Simulation summary

formula & symmetry & case & method & remark & result \\
\hline
SmTl$_3$(111) & Pm-3m, no. 221 & film thickness 5.5 Å & PBEsol & - & mean distance to the nearest neighbour 3.188 Å; distance between the film's outermost nuclei 2.869 Å; shortest distance between two atoms 3.165 Å \\
TiTaAl(10-10) & P6$_3$/mmc, no. 194 & film thickness 11.8 Å & r2SCAN & - & mean distance to the nearest neighbour 2.646 Å; distance between the film's outermost nuclei 10.54 Å; shortest distance between two atoms 2.618 Å \\
AuCu$_2$Zn & - & slab model of the (100) surface, thickness ≈ 8 Å, Hg substituted for the outermost Au & PBEsol & - & mean distance to the nearest neighbour 2.598 Å; height between the outermost atoms 6.174 Å; distance from a replaced site to the nearest atom of the rest of the film 2.709 Å \\
TiAgIn & P63/mmc & (11-20) surface, 9.3 Å film & r2SCAN & - & mean distance to the nearest neighbour 2.808 Å; distance between the film's outermost nuclei 7.465 Å; shortest distance between two atoms 2.662 Å \\
LiFeO$_3$(100) & Pnna, no. 52 & film thickness 4.8 Å & r2SCAN & not the ground state & mean distance to the nearest neighbour 1.757 Å; distance between the film's outermost nuclei 4.072 Å; shortest distance between two atoms 1.665 Å \\
HfSe & I41md & (100) surface, 10.6 Å film & r2SCAN & - & mean distance to the nearest neighbour 2.665 Å; distance between the film's outermost nuclei 9.297 Å; shortest distance between two atoms 2.553 Å \\
BaMnRhP2 & I-4m2, no. 119 & (100) slab, 7.8 Å slab & PBEsol & - & mean distance to the nearest neighbour 2.437 Å; distance between the film's outermost nuclei 6.592 Å; shortest distance between two atoms 2.219 Å \\
InSn$_2$(001) & I4/mmm, no. 139 & film thickness 7.4 Å & r2SCAN & - & mean distance to the nearest neighbour 3.294 Å; distance between the film's outermost nuclei 4.826 Å; shortest distance between two atoms 3.294 Å \\
MoPt$_3$Ni$_3$(0001) & P6$_3$/m, no. 176 & film thickness 6.4 Å & r2SCAN & - & mean distance to the nearest neighbour 2.528 Å; distance between the film's outermost nuclei 4.385 Å; shortest distance between two atoms 2.471 Å \\
Ca$_5$Zn$_4$Ge & - & slab model of the (110) surface, thickness ≈ 10 Å, indices referred to the ordered cell, Li substituted for the outermost Ca & PBEsol & - & mean distance to the nearest neighbour 2.777 Å; height between the outermost atoms 7.342 Å; distance from a replaced site to the nearest atom of the rest of the film 2.647 Å \\
Ca$_2$HgBr$_6$ & C2/m, no. 12 & 2D slab, 2 monolayers & r²SCAN+D3(BJ) & - & mean distance to the nearest neighbour 2.863 Å; height between the outermost atoms 9.579 Å; mean spacing of the layers 6.336 Å \\
V$_2$Ti$_2$O$_7$(010) & P-1, no. 2 & film thickness 15.0 Å & HSE06 & doubtful: the cell may not be fully relaxed & mean distance to the nearest neighbour 1.836 Å; shortest distance between two atoms 1.756 Å \\
Fe$_4$CoAl & - & slab model of the (110) surface, thickness ≈ 8 Å, In substituted for the outermost Al & PBEsol & - & mean distance to the nearest neighbour 2.388 Å; height between the outermost atoms 7.383 Å; distance from a replaced site to the nearest atom of the rest of the film 2.640 Å \\
BaMgBi$_2$(100) & P4/nmm, no. 129 & film thickness 7.0 Å & PBEsol & - & mean distance to the nearest neighbour 3.112 Å; distance between the film's outermost nuclei 5.124 Å; shortest distance between two atoms 2.778 Å \\
Pd2P & Cmc21 & (110) surface, 7.9 Å film & PBEsol & - & mean distance to the nearest neighbour 2.296 Å; distance between the film's outermost nuclei 6.680 Å; shortest distance between two atoms 2.256 Å \\
TiV$_4$Cr(010) & C2/m, no. 12 & film thickness 10.4 Å & r2SCAN & - & mean distance to the nearest neighbour 2.455 Å; distance between the film's outermost nuclei 8.345 Å; shortest distance between two atoms 2.386 Å \\
V$_5$Ru$_2$(100) & C2/m, no. 12 & film thickness 13.9 Å & r2SCAN & - & mean distance to the nearest neighbour 2.514 Å; distance between the film's outermost nuclei 13.06 Å; shortest distance between two atoms 2.434 Å \\
SrPtAs & - & slab model of the (11-20) surface, thickness ≈ 11 Å, indices referred to the ordered cell, Ba substituted for the outermost Sr & PBEsol & - & mean distance to the nearest neighbour 2.667 Å; height between the outermost atoms 8.953 Å; distance from a replaced site to the nearest atom of the rest of the film 3.313 Å \\
SrRuGe3 & P63/mmc & (11-20) surface, 6.1 Å film & r2SCAN & - & mean distance to the nearest neighbour 2.559 Å; distance between the film's outermost nuclei 6.664 Å; shortest distance between two atoms 2.360 Å \\
V$_7$Ge(100) & I4/mmm, no. 139 & film thickness 4.2 Å & r2SCAN & - & mean distance to the nearest neighbour 2.304 Å; distance between the film's outermost nuclei 2.527 Å; shortest distance between two atoms 2.255 Å \\
Li$_4$BaBi$_2$(10-10) & R-3m, no. 166 & film thickness 5.6 Å & r2SCAN & - & mean distance to the nearest neighbour 2.830 Å; shortest distance between two atoms 2.489 Å \\
PtPS(001) & P2$_1$3, no. 198 & film thickness 11.6 Å & r2SCAN & - & mean distance to the nearest neighbour 2.222 Å; distance between the film's outermost nuclei 10.09 Å; shortest distance between two atoms 2.138 Å \\
Ni$_2$MnIn(110) & Fm-3m, no. 225 & film thickness 8.4 Å & PBEsol & - & mean distance to the nearest neighbour 2.491 Å; distance between the film's outermost nuclei 6.980 Å; shortest distance between two atoms 2.441 Å \\
Y$_2$Mo$_2$Ge$_2$C(100) & C2/m, no. 12 & film thickness 13.7 Å & r2SCAN & - & mean distance to the nearest neighbour 2.303 Å; distance between the film's outermost nuclei 12.58 Å; shortest distance between two atoms 1.856 Å \\
SrAg3Ga & I4mm & (100) surface, 7.0 Å film & r2SCAN & - & mean distance to the nearest neighbour 2.704 Å; distance between the film's outermost nuclei 4.945 Å; shortest distance between two atoms 2.521 Å \\
Ni$_2$AgSi(110) & P4/mmm, no. 123 & film thickness 3.9 Å & r2SCAN & - & mean distance to the nearest neighbour 2.409 Å; distance between the film's outermost nuclei 2.169 Å; shortest distance between two atoms 2.304 Å \\
Heusler MgNi2In & Fm-3m & (110) surface, 8.6 Å film & r2SCAN & - & mean distance to the nearest neighbour 2.576 Å; distance between the film's outermost nuclei 7.019 Å; shortest distance between two atoms 2.496 Å \\
CrAl & - & slab model of the (110) surface, thickness ≈ 11 Å, Ga substituted for the outermost Al & PBEsol & doubtful & mean distance to the nearest neighbour 2.408 Å; height between the outermost atoms 9.872 Å; distance from a replaced site to the nearest atom of the rest of the film 2.585 Å \\
CoAlCl$_6$ & C2, no. 5 & 2D slab, 2 monolayers & r²SCAN+rVV10 & - & mean distance to the nearest neighbour 2.257 Å; height between the outermost atoms 8.344 Å; mean spacing of the layers 5.750 Å \\
Y$_4$CuZn$_2$Ga(11-20) & R-3m, no. 166 & film thickness 7.4 Å & r2SCAN & - & mean distance to the nearest neighbour 2.994 Å; distance between the film's outermost nuclei 5.134 Å; shortest distance between two atoms 2.789 Å \\
GeSc$_2$Te$_4$(100) & I-4m2, no. 119 & film thickness 11.6 Å & HSE06 & - & mean distance to the nearest neighbour 2.790 Å; distance between the film's outermost nuclei 9.743 Å; shortest distance between two atoms 2.738 Å \\
Pd$_2$Ga$_2$Al(0001) & P-3m1, no. 164 & film thickness 10.3 Å & r2SCAN & - & mean distance to the nearest neighbour 2.528 Å; distance between the film's outermost nuclei 8.584 Å; shortest distance between two atoms 2.505 Å \\